Computed values

Task: estimate the LDA result for Ta2W5 (R-3m).
Answer: computed band gap 0.00 eV

Task: estimate the rSCAN result for Sn$_{3}$S$_{5}$Te (P31m) (remark: doubtful).
Answer: hole effective mass (harmonic mean over directions) 4.732 m_e